Calculations on BCN [Imm2] with DFT-r2SCAN yield a bulk modulus K of 403 GPa.